First-principles data

a-InGaZnO4 cooled at a rate of 270 × 10¹² K/s, Ga atom (bonded to 4 O; 3.94 Å from the defect) at interstitial H (charge -1; as a hydroxyl; nearest metals In at 2.6 Å, In at 2.7 Å, Ga at 2.8 Å, In at 2.8 Å and In at 3.0 Å) by HSE06 on r2SCAN geometries (remark: such values missed their lab check; a learned potential made the glass; metals trap two of the electrons, and in HSE06 such forms are almost never as stable as charge +1; includes a lasting rearrangement of the glass) → quadrupole coupling C_Q of ⁷¹Ga 12.2 MHz
amorphous Ga-Zn oxide (Ga:Zn = 2:1), Ga atom (bonded to 5 O; to 4 O without the defect; 3.07 Å from the defect) at an O vacancy holding one H (charge +1; as H on metal; the missing O was bonded to 2 Ga and 1 Zn; nearest metals Ga at 1.8 Å, Zn at 2.0 Å, Ga at 2.5 Å, Zn at 3.1 Å and Ga at 3.3 Å) by HSE06 on r2SCAN geometries (remark: such values missed their lab check; a learned potential made the glass) → quadrupole coupling C_Q of ⁷¹Ga 14.0 MHz
gallium zinc oxide (amorphous, 5 Ga per 1 Zn), Ga atom (bonded to 4 O; 2.47 Å from the defect) at an O vacancy holding two H (charge +2; as one H on metal and a hydroxyl; the missing O was bonded to 3 Ga; nearest metals Ga at 1.8 Å, Ga at 1.9 Å, Ga at 2.2 Å, Ga at 3.4 Å and Ga at 3.7 Å) by HSE06 on r2SCAN geometries (remark: such values missed their lab check; a learned potential made the glass) → quadrupole coupling C_Q of ⁷¹Ga -19.7 MHz
amorphous Ga-Zn oxide (Ga:Zn = 1:2), Ga atom (bonded to 4 O; 3.24 Å from the defect) at an O vacancy holding one H (charge -1; as H on metal; the missing O was bonded to 2 Ga and 1 Zn; nearest metals Zn at 1.6 Å, Ga at 1.8 Å, Zn at 3.0 Å, Ga at 3.2 Å and Zn at 3.3 Å) by LAK on r2SCAN geometries (remark: such values missed their lab check; a learned potential made the glass; metals trap two of the electrons, and in HSE06 such forms are almost never as stable as charge +1) → quadrupole coupling C_Q of ⁷¹Ga 23.6 MHz
amorphous InGaZnO_x (In/Ga/Zn molar ratio 2/3/1), Ga atom (bonded to 4 O at 1.83 to 1.90 Å), pristine, quenched model 1 by r²SCAN (remark: such values missed their lab check; a learned potential made the glass) → quadrupole coupling C_Q of ⁷¹Ga 7.6 MHz, field-gradient asymmetry η 0.25
amorphous In-Ga-Zn oxide (In:Ga:Zn = 2:1:2), Ga atom (bonded to 4 O; 3.90 Å from the defect) at an O vacancy (charge 0; the missing O was bonded to 1 In, 1 Ga and 2 Zn; nearest metals Zn at 1.5 Å, Ga at 1.7 Å, In at 1.9 Å, Zn at 2.6 Å and Zn at 3.6 Å) by r²SCAN (remark: such values missed their lab check; a learned potential made the glass) → quadrupole coupling C_Q of ⁷¹Ga -6.9 MHz, field-gradient asymmetry η 0.60
amorphous In-Ga oxide (In:Ga = 1:1), Ga atom (bonded to 4 O; to 5 O without the defect; 3.98 Å from the defect) at an O vacancy holding one H (charge +1; as H on metal; the missing O was bonded to 2 In and 2 Ga; nearest metals In at 2.2 Å, Ga at 2.4 Å, Ga at 2.4 Å, In at 2.8 Å and Ga at 3.4 Å) by r²SCAN (remark: such values missed their lab check; a learned potential made the glass) → quadrupole coupling C_Q of ⁷¹Ga -23.6 MHz, field-gradient asymmetry η 0.40
amorphous InGaZnO_x (In/Ga/Zn molar ratio 1/2/1), Ga atom (bonded to 5 O; 3.89 Å from the defect) at an O vacancy holding one H (charge +1; as H on metal; the missing O was bonded to 3 Ga; nearest metals Ga at 1.9 Å, Ga at 2.3 Å, Ga at 2.3 Å, Zn at 2.5 Å and Ga at 3.4 Å) by HSE06 on r2SCAN geometries (remark: such values missed their lab check; a learned potential made the glass; the sign means little, as η is near 1) → quadrupole coupling C_Q of ⁷¹Ga -15.2 MHz
Ga2O3 with an amorphous structure, Ga atom (bonded to 4 O; 2.36 Å from the defect) at interstitial H (charge -1; as a hydroxyl; nearest metals Ga at 2.4 Å, Ga at 2.5 Å, Ga at 2.5 Å, Ga at 2.6 Å and Ga at 2.9 Å) by HSE06 on r2SCAN geometries (remark: such values missed their lab check; a learned potential made the glass; metals trap two of the electrons, and in HSE06 such forms are almost never as stable as charge +1) → quadrupole coupling C_Q of ⁷¹Ga -12.5 MHz
amorphous InGaZnO_x (In/Ga/Zn molar ratio 2/2/1), Ga atom (bonded to 4 O at 1.80 to 1.90 Å), pristine, quenched model 5 by r2SCAN with semicore states (remark: such values missed their lab check; a learned potential made the glass) → quadrupole coupling C_Q of ⁷¹Ga 29.7 MHz
amorphous InGaZnO_x (In/Ga/Zn molar ratio 1/4/1), Ga atom (bonded to 4 O; 3.90 Å from the defect) at interstitial H (charge -1; as a hydroxyl; nearest metals Ga at 2.4 Å, Ga at 2.5 Å, In at 2.6 Å, Ga at 2.7 Å and In at 2.9 Å) by LAK on r2SCAN geometries (remark: such values missed their lab check; a learned potential made the glass; metals trap two of the electrons, and in HSE06 such forms are almost never as stable as charge +1; includes a lasting rearrangement of the glass) → quadrupole coupling C_Q of ⁷¹Ga 21.6 MHz
gallium zinc oxide (amorphous, 1 Ga per 5 Zn), Ga atom (bonded to 4 O at 1.82 to 1.91 Å), pristine, quenched model 2 by LAK on r2SCAN geometries (remark: such values missed their lab check; a learned potential made the glass) → quadrupole coupling C_Q of ⁷¹Ga 13.8 MHz
amorphous InGaZnO_x (In/Ga/Zn molar ratio 1/3/2), Ga atom (bonded to 4 O; 3.83 Å from the defect) at an O vacancy (charge 0; the missing O was bonded to 2 In, 1 Ga and 1 Zn; nearest metals In at 1.4 Å, Ga at 1.6 Å, In at 2.5 Å, Zn at 2.6 Å and Ga at 3.7 Å) by r²SCAN (remark: such values missed their lab check; a learned potential made the glass) → quadrupole coupling C_Q of ⁷¹Ga 17.9 MHz, field-gradient asymmetry η 0.46
amorphous InGaZnO_x (In/Ga/Zn molar ratio 3/1/1), Ga atom (bonded to 5 O; 3.97 Å from the defect) at interstitial H (charge -1; as a hydroxyl; nearest metals Zn at 2.3 Å, Zn at 2.5 Å, In at 2.5 Å, In at 2.8 Å and Ga at 3.0 Å) by LAK on r2SCAN geometries (remark: such values missed their lab check; a learned potential made the glass; metals trap two of the electrons, and in HSE06 such forms are almost never as stable as charge +1; includes a lasting rearrangement of the glass) → quadrupole coupling C_Q of ⁷¹Ga -17.5 MHz
indium gallium oxide (amorphous, 1 In per 5 Ga), Ga atom (bonded to 4 O; to 5 O without the defect; 2.30 Å from the defect) at an O vacancy holding one H (charge +1; as H on metal; the missing O was bonded to 3 Ga; nearest metals Ga at 1.9 Å, Ga at 2.1 Å, Ga at 2.3 Å, In at 3.0 Å and Ga at 3.4 Å) by r²SCAN (remark: such values missed their lab check; a learned potential made the glass) → quadrupole coupling C_Q of ⁷¹Ga 22.9 MHz, field-gradient asymmetry η 0.27